First-principles data

PBEsol run on rhombohedral ordered Cd0.4Hg0.2Zn0.4Te [R3m] (remark: without LO-TO splitting) finished: highest optical phonon frequency at Γ = 186 cm^-1
PBEsol run on rhombohedral ordered InP0.125As0.875 [R3m] finished: cell volume per atom = 27.8 Å³ per atom
PBEsol run on rhombohedral MgSrF2 [R-3m] finished: B_0 = 45 GPa
PBEsol run on SrZnB2O5 [C2] (remark: without LO-TO splitting) finished: highest optical phonon frequency at Γ = 1342 cm^-1